DFT results

Zn2SnSiP4 (I-4)
functional: HSE06 hybrid DFT
κ<sub>lat</sub> (a axis, 300 K, HSE06 BTE): 28.44 W m⁻¹ K⁻¹
phononic thermal conductivity κ<sub>ph</sub> parallel to the crystallographic b axis at 300 K from the BTE at the HSE06 level: 28.44 W m⁻¹ K⁻¹
κ<sub>L</sub>,c (300 K, BTE, HSE06): 25.79 W m⁻¹ K⁻¹
Λ at κ<sub>cum</sub>/κ<sub>L</sub> = 0.5 (HSE06 phonon BTE, 300 K): 512.7 nm
mean lattice contribution to the thermal conductivity at 300 K with all elements monoisotopic (Boltzmann equation, HSE06): 28.97 W m⁻¹ K⁻¹
fraction of the scattering of heat-carrying phonons arising from four-phonon (4ph) processes in an HSE06 Boltzmann transport calculation at 300 K: 7.4 %